* ordered InP0.4As0.6 (I-4m2), (110)-plane biaxial strain: +1.6%: GFN1-xTB (tight binding) total energy per atom referenced to zero strain 2.383 meV per atom, average in-plane stress (tensile positive) 0.867 GPa
* W6Ni7 (R-3m), (0001)-plane biaxial strain: +1%: MEAM (force field) total energy per atom referenced to zero strain 0.117 meV per atom, average in-plane stress (tensile positive) 1.276 GPa
* AgZnGaSe3 (Cm), +1.5% uniaxial strain along [010], other dimensions held: MACE-MPA-0 (machine-learned potential) total energy per atom referenced to zero strain 1.288 meV per atom, σ (uniaxial, tension positive) 1.079 GPa
* HfTa (Pm-3m), -1.5% biaxial strain in the (001) plane: r²SCAN (remark: doubtful) total energy per atom referenced to zero strain -2.948 meV per atom
* PbSn2S3 (P-3m1), -2.25% axial strain along [1-100] at fixed cross-section: MACE-MPA-0 (machine-learned potential) total energy per atom referenced to zero strain 3.401 meV per atom, σ (uniaxial, tension positive) -1.926 GPa
* scheelite-type scandium orthovanadate, uniaxial strain ∥ [110]: -1.6%: PET-OMat-S (machine-learned potential) total energy per atom referenced to zero strain 0.332 meV per atom, σ (uniaxial, tension positive) -0.623 GPa
* ordered Sr0.5Ca0.5AgAs0.5P0.5 (P-3m1), (0001)-plane biaxial strain: +1.5%: GGA-PBEsol total energy per atom referenced to zero strain 5.351 meV per atom, average in-plane stress (tensile positive) 2.553 GPa
* C4H5BrClN3 (P-1), +4.5% biaxial strain in the (001) plane: rVV10 total energy per atom referenced to zero strain 3.150 meV per atom, average in-plane stress (tensile positive) 0.742 GPa